Calculated properties

According to HSE, a Si atom (bonded to 4 Si at 2.36 to 2.43 Å; 0.5 Å into the Si from the interface) in a stack of model structure 3 for the SiO₂-on-Si(001) system (remark: one small model of the interface) has an intrinsic-atomic-orbital (IAO) charge of Si (ground state) of -0.19 e.